Ge(111), with one H on each top Ge atom, etch step (*Ge)SiI3 + HF(g) → *GeH + SiI3F(g) (HF breaking the last Si-Ge back bond), 1.25 nm² cell / r2SCAN+rVV10 / ZPE(TS) − ZPE(adsorbed reactant): -0.14 eV / ZPE correction to ETS (referenced to the separated reactants): -0.10 eV / change in zero-point energy upon adsorption, before reaction: 0.04 eV / change in zero-point energy from isolated reactants to isolated products: 0.01 eV